HfSSe (P2/m); r2SCAN+D3(BJ); energy of formation: -1.72 eV per atom
LaAgOSe (P3m1); PBEsol; energy of formation: -1.68 eV per atom
Pb2ZrTiO6 (Amm2); PBE (remark: doubtful: it includes the strain energy of another functional's geometry); energy of formation: -2.39 eV per atom
BiGaS2Te (Imm2); r2SCAN; energy of formation: -0.36 eV per atom
ordered HgS0.125Te0.875 (Pmmm); revTPSS (remark: doubtful: it includes the strain energy of another functional's geometry); energy of formation: -0.01 eV per atom
Sc4YN5 (C2/m); SevenNet-l3i5+D3(BJ) (machine-learned potential); energy of formation: -2.04 eV per atom
Ta3SnS6 (P63/mcm); PBE; energy of formation: -1.02 eV per atom
Ti3InN4 (Pm-3m); PBE+rVV10L; energy of formation: -1.07 eV per atom
Ag2CoSnS4 (Fmm2); MACE-MPA-0 (machine-learned potential); energy of formation: -0.21 eV per atom
Ir5NiGe3Si3 (Imm2); r2SCAN (remark: doubtful: it includes the strain energy of another functional's geometry); energy of formation: -0.20 eV per atom
PbY2ZrO6 (R32); MACE-MPA-0 (machine-learned potential); energy of formation: -2.89 eV per atom
Hf4ZrN5 (R-3m); PBEsol; energy of formation: -1.96 eV per atom
Ba5VSn4O15 (Cmmm); PBE+U; energy of formation: -2.65 eV per atom
ordered MgSn0.5Ge0.5O3 (R3); LDA; energy of formation: -2.52 eV per atom
Co3CdN (Pm-3m); revPBE; energy of formation: 0.12 eV per atom
ordered Sn0.5625Si0.4375 (Cm); PBEsol; energy of formation: 0.14 eV per atom